compound & symmetry & case & observed & method & remark & result \\
\hline
antifluorite Ir$_{2}$P & - & - & - & rVV10 & - & density of states within about 0.4 eV of the Fermi level 0.345 states/eV per atom \\
Ti2AlN & P63/mmc & - & - & DFT-r2SCAN & - & density of states within about 0.4 eV of the Fermi level 0.432 states/eV per atom \\
Ti2GeSi3 & P2 & Bi substituting for Ge (site 1 of 2), 1 in 6 & - & DFT-PBE & - & density of states within about 0.4 eV of the Fermi level 0.353 states/eV per atom \\
BRh$_{3}$Sc & R$\bar{3}$m, No. 166 & - & - & optB88-vdW & - & density of states within about 0.4 eV of the Fermi level 0.529 states/eV per atom \\
HfN$_{2}$Zr & P4/mmm, No. 123 & - & - & WC & - & density of states within about 0.4 eV of the Fermi level 0.312 states/eV per atom; shear modulus (Hill average) 165.1 GPa; Young's modulus (Hill average) 413.9 GPa; energy of mixing from HfN and ZrN in the Fm-3m structure 2.104 meV/atom; Poisson's ratio (Hill average) 0.254; longitudinal speed of sound in a polycrystal 6.878 km/s \\
Al$_{6}$MoTi & C2/m, No. 12 & - & - & DFT-PBE & - & density of states within about 0.4 eV of the Fermi level 0.300 states/eV per atom \\
MoSi$_{3}$V$_{4}$ & I4/mcm, No. 140 & - & - & DFT-r2SCAN & - & density of states within about 0.4 eV of the Fermi level 0.671 states/eV per atom \\
MoN$_{3}$W$_{2}$ & R32, No. 155 & Ta atom occupying a W lattice site, Ta doping level: 12.5% & - & DFT-PBE & - & density of states within about 0.4 eV of the Fermi level 0.537 states/eV per atom \\
Mg2YB6 & P2/m & Hf substituting for Y, 1 in 4 & - & optB88-vdW & - & density of states within about 0.4 eV of the Fermi level 0.174 states/eV per atom \\
FeNi$_{6}$Pt & Fm$\bar{3}$m, No. 225 & - & - & DFT-PBEsol & - & density of states within about 0.4 eV of the Fermi level 1.150 states/eV per atom; spin polarisation near the Fermi level -57.01 %; largest spin moment on one atom 2.975 μB \\
Pt$_{3}$V & Pm$\bar{3}$m, No. 221 & - & Pt3V (phase not stated): ordered moment = 1 μB (for V, 1.7 K, atomically ordered) & AM05 & - & density of states within about 0.4 eV of the Fermi level 1.036 states/eV per atom; spin polarisation near the Fermi level 64.90 %; largest spin moment on one atom 1.340 μB \\
ThCr2Si2-type As$_{2}$BaRu$_{2}$ & - & - & - & DFT-r2SCAN & - & density of states within about 0.4 eV of the Fermi level 0.373 states/eV per atom \\
RuIr3O8 & Cmmm & neutral Ir vacancy (site 2 of 2), 24-atom cell & - & RPBE & - & density of states within about 0.4 eV of the Fermi level 0.548 states/eV per atom \\
CN$_{5}$Ti$_{6}$ & P$\bar{1}$, No. 2 & - & - & DFT-PBEsol & - & density of states within about 0.4 eV of the Fermi level 0.378 states/eV per atom \\
CoGe$_{2}$Ni$_{3}$Si$_{2}$ & Pm, No. 6 & - & - & LAK & - & density of states within about 0.4 eV of the Fermi level 0.312 states/eV per atom \\
Ba$_{2}$Pt$_{3}$Sb$_{3}$Sr & R32, No. 155 & Cd atom occupying a Sb lattice site, 1 of 12 replaced & - & DFT-PBEsol & - & density of states within about 0.4 eV of the Fermi level 0.539 states/eV per atom \\
HfO$_{8}$Ta$_{2}$Ti & Cmm2, No. 35 & - & - & optB88-vdW+U & - & density of states within about 0.4 eV of the Fermi level 0.306 states/eV per atom; spin polarisation near the Fermi level 33.43 %; largest spin moment on one atom 1.035 μB \\
V & Im-3m & neutral V interstitial, 32-atom cell & - & DFT-PBEsol & - & density of states within about 0.4 eV of the Fermi level 1.318 states/eV per atom \\
CuO & F$\bar{4}$3m, No. 216 & N atom occupying an O lattice site, N doping level: 25% & - & DFT-PBE & - & density of states within about 0.4 eV of the Fermi level 0.798 states/eV per atom \\
BPd$_{3}$ & Pnma, No. 62 & C atom occupying a B lattice site, C doping level: 25% & - & DFT-r2SCAN & - & density of states within about 0.4 eV of the Fermi level 0.395 states/eV per atom \\
Ba$_{2}$O$_{6}$TaTi & P4/mmm, No. 123 & neutral O vacancy (next to 1 Ta and 1 Ti), 30-atom simulation cell & - & BLYP & - & density of states within about 0.4 eV of the Fermi level 0.297 states/eV per atom \\
C$_{3}$NTi$_{4}$ & Pm$\bar{3}$m, No. 221 & - & - & vdW-DF & - & density of states within about 0.4 eV of the Fermi level 0.241 states/eV per atom \\
SnSTe & P3m1 & Sb substituting for Te (site 2 of 2), 1 in 8 & - & DFT (LDA) & - & density of states within about 0.4 eV of the Fermi level 0.445 states/eV per atom \\
O$_{8}$Ti$_{3}$V & Cmmm, No. 65 & Bi atom occupying a Ti lattice site (site 1 of 2), 1 of 6 replaced & - & DFT-PBEsol & doubtful & density of states within about 0.4 eV of the Fermi level 0.180 states/eV per atom; spin polarisation near the Fermi level 44.69 % \\
Mo$_{3}$S$_{7}$SeV & Cm, No. 8 & neutral antisite Se on the S sublattice (site 3 of 7), 24-atom simulation cell & - & DFT (LDA) & - & density of states within about 0.4 eV of the Fermi level 0.257 states/eV per atom \\
InGaTe2 & R-3m & neutral In vacancy, 28-atom cell & - & DFT-PBEsol & doubtful & density of states within about 0.4 eV of the Fermi level 0.332 states/eV per atom \\
Al$_{2}$Ge$_{2}$Y & P$\bar{3}$m1, No. 164 & - & - & DFT (LDA) & - & density of states within about 0.4 eV of the Fermi level 0.308 states/eV per atom \\
Cu$_{2}$Te$_{2}$Tl & I4/mmm, No. 139 & neutral Tl vacancy, 25-atom simulation cell & - & DFT-PBEsol & - & density of states within about 0.4 eV of the Fermi level 0.382 states/eV per atom \\
lautite (AsCuS) & Pnma, No. 62 & - & - & AM05 & - & density of states within about 0.4 eV of the Fermi level 0.105 states/eV per atom \\
Hf$_{3}$N$_{4}$V & R$\bar{3}$m, No. 166 & Zr atom occupying a Hf lattice site (site 1 of 2), Zr doping level: 8.33% & - & DFT-PBEsol & doubtful: the cells may differ in a second way, such as a distortion that only some of them made, so their differences needn't come from the stated change & density of states within about 0.4 eV of the Fermi level 0.383 states/eV per atom \\
NZr & I4/mmm, No. 139 & neutral N vacancy, 32-atom simulation cell, -3% equibiaxial strain parallel to (001) & - & DFT-PBE & - & density of states within about 0.4 eV of the Fermi level 0.340 states/eV per atom \\
Co$_{2}$NiSi$_{6}$ & P$\bar{3}$m1, No. 164 & Fe atom occupying a Co lattice site, Fe doping level: 25% & - & AM05 & - & density of states within about 0.4 eV of the Fermi level 0.326 states/eV per atom \\